Calculated properties

cubic BaO₃Ti [Pm3̄m, #221], ε_[110] = -0.5%, uniaxial
functional: PET-MAD-S 1.6 (machine-learned potential)
energy difference ΔE with respect to the unstrained lattice: 0.282 meV per atom
axial stress under uniaxial loading (tensile positive): -1.435 GPa

CSiTi₂ [R3̄m, #166], at a pressure of 2 GPa
functional: DFT (LDA)
D(E) averaged from about 0.2 eV below to about 0.2 eV above E_F: 0.462 states/eV per atom

Na₂O₃Te [Pma2, #28], uniaxially strained by +1.5% along [100], zero transverse strain
functional: DFT-PBEsol
effective mass of electrons: 1.00 m_e

AsGa₂In₃Sb₄ [R3m, #160], -1.6% biaxial strain parallel to (0001)
functional: vdW-DF-cx
D(E) averaged from about 0.2 eV below to about 0.2 eV above E_F: 0.069 states/eV per atom
energy difference ΔE with respect to the unstrained lattice: 4.685 meV per atom
direction-averaged in-plane stress σ_ip (positive for tension): -1.496 GPa

MoReS4, sheet
functional: DFT (LDA)
remark: doubtful: it includes the strain energy of another functional's geometry
E_f: -0.74 eV atom⁻¹

Ni₄ZnZr [F4̄3m, #216], ε_[001] = +1.6%, uniaxial
functional: DFT-PBEsol
ρ_calc: 8.675 g/cm3
avg. NN distance r_NN: 2.473 Å
minimum distance from Zr to its nearest neighbors: 2.764 Å
d_max from Zr to its first coordination shell: 2.898 Å
⟨ε_⊥⟩: -0.546 %

HfO₆Pb₂Ti [Amm2, #38]
functional: DFT-PBE
remark: doubtful
harmonic mean of the directional hole effective masses: 0.587 m_e

stannite Cu2ZnGeS4 [I-42m], on the lattice of Cu2ZnSnS4
functional: PET-MAD-S 1.6 (machine-learned potential)
bulk elastic modulus: 57 GPa

GeHfO₈Si₂ [Pmmm, #47]
functional: DFT-PBE
remark: doubtful: it includes the strain energy of another functional's geometry
E_f: -2.39 eV atom⁻¹

GeSiO4 [P321]
functional: LAK
theoretical band gap: 4.58 eV

C₃Ge₄Si₄Sn₃ [R3m, #160], at a pressure of 4 GPa
functional: rVV10
D(E) averaged from about 0.4 eV below to about 0.4 eV above E_F: 0.297 states/eV per atom

CsKSe₂Zn [P4̄m2, #115]
functional: MACE-MPA-0 (machine-learned potential)
cell volume per atom: 33.9 Å3/atom

TaTiRu2 [P4/mmm]
functional: MACE-MPA-0 (machine-learned potential)
Hill-averaged shear modulus G_H: 58.76 GPa
modulus of elasticity (Hill average): 162.2 GPa
VRH Poisson's ratio: 0.380
longitudinal wave velocity of the polycrystalline aggregate: 5.068 km s⁻¹
transverse elastic wave velocity in the polycrystal: 2.231 km s⁻¹
Debye characteristic temperature from elastic data: 303.0 K

C₃NbSi₂ [P3m1, #156]
functional: DFT (r2SCAN)
remark: doubtful: the average over energy may be far from the value at the Fermi level itself, and can even change the other way
D(E) averaged from about 0.4 eV below to about 0.4 eV above E_F: 0.282 states/eV per atom

Li4TiCO6 [C2], -3% biaxial strain in the (001) plane
functional: MACE-MPA-0 (machine-learned potential)
cell volume per atom: 10.2 Å3/atom

O₂Si [C2, #5], -2% biaxial strain parallel to (001)
functional: HSE06@PBE
theoretical band gap: 7.57 eV
experiment: unstrained O2Si (amorphous, fused silica): band gap = 9.0 eV (298 K)

Mg4SnSiO8 [F-43m]
functional: DFT-PBEsol
bulk elastic modulus: 160 GPa

AsIn₃NP [P3m1, #156]
functional: SevenNet-l3i5 (machine-learned potential)
cell volume per atom: 23.6 Å3/atom

NbO₆ScSr₂ [P4/mmm, #123]
functional: MACE-MPA-0 (machine-learned potential)
remark: without LO-TO splitting
highest optical phonon frequency at Γ: 759 cm^-1

Ca2FeH6 [Fm-3m]
functional: DFT-PBEsol
bulk elastic modulus: 63 GPa

AuCuO₈Re₂ [I4̄, #82]
functional: MACE-MPA-0+D3(BJ) (machine-learned potential)
remark: without LO-TO splitting
highest optical phonon frequency at Γ: 928 cm^-1

AlAs₂I₂V [Cm, #8]
functional: DFT (LDA)
net spin moment: 0.10 μB per atom

Ga₂InN₃ [Imm2, #44], at a pressure of 1 GPa
functional: DFT-PBEsol
harmonic mean of the directional hole effective masses: 0.229 m_e
Hill-averaged shear modulus G_H: 83.66 GPa
modulus of elasticity (Hill average): 216.0 GPa
VRH Poisson's ratio: 0.291
longitudinal wave velocity of the polycrystalline aggregate: 6.588 km s⁻¹

CoPdNi2Si8 [Cm]
functional: DFT (r2SCAN)
E_f: -0.33 eV atom⁻¹